{"compound": "Co2 Ir1 Si5 Ti1", "space_group": "P3m1", "system": "+1% biaxial strain in the (0001) plane, other dimensions held", "method": "r²SCAN", "mean NN distance [Å]": 2.345, "minimum first-shell coordination distance d_min of Ti [Å]": 2.405, "maximum distance from Ti to its first-shell neighbors [Å]": 2.764}
{"compound": "InSeI (indium selenoiodide)", "space_group": "P3m1", "system": "on the lattice of InSeBr", "method": "HSE06+D3", "mean NN distance [Å]": 2.768, "⟨d⟩ from the I site to its 3 NNs [Å]": 3.042}
{"compound": "Hg2 Mg1 Pb1 Te4", "space_group": "I-42m", "system": "on the lattice of MgCdHg2Te4", "method": "GGA-PBEsol", "mean NN distance [Å]": 2.760, "⟨d⟩ from the Pb site to its 4 NNs [Å]": 3.024}
{"compound": "Al6 Mo1 Nb1", "space_group": "P4/mmm", "system": "-4.5% uniaxial strain along [001], other dimensions held", "method": "r²SCAN", "mean NN distance [Å]": 2.694, "minimum first-shell coordination distance d_min of Mo [Å]": 2.694, "maximum distance from Mo to its first-shell neighbors [Å]": 2.749}
{"compound": "CrRhAs", "space_group": "P-62m", "system": "spins 120° order", "method": "GGA-PBEsol", "mean NN distance [Å]": 2.488}
{"compound": "Mg2Si", "space_group": "Fm-3m", "system": "+2.4% uniaxial strain along [111], other dimensions held", "method": "r²SCAN", "mean NN distance [Å]": 2.749, "minimum first-shell coordination distance d_min of Si [Å]": 2.749, "maximum distance from Si to its first-shell neighbors [Å]": 2.802}
{"compound": "Al2 C2 Cr1 Mo3", "space_group": "P3m1", "system": "+6.75% shear strain between [1-100] and [11-20]", "method": "r²SCAN", "mean NN distance [Å]": 2.208, "minimum first-shell coordination distance d_min of C [Å]": 1.944, "maximum distance from C to its first-shell neighbors [Å]": 2.150}
{"compound": "MnPtCu2", "space_group": "I4/mmm", "system": "spins 120° spiral", "method": "GGA-PBEsol", "mean NN distance [Å]": 2.611}